DFT results

According to r2SCAN+rVV10, a full inhibitor layer of (dimethylamino)trimethylsilane (bound by SiMe3(NMe2) + H* → SiC3H9* + C2H7N) on methylated amorphous SiO2 with 2.8 × 10¹⁴ Si-CH3/cm² and 1.4 × 10¹⁴ OH/cm² (SiOCH model) (1.45 nm² cell, 0.7 molecules per nm²) (remark: another form might fill its gaps; one patch of a glass that a learned potential made; the slab may have a lower form) has a HOMO level of the slab relative to vacuum of -7.05 eV and a conduction-band edge of the slab with respect to the vacuum level of -1.24 eV.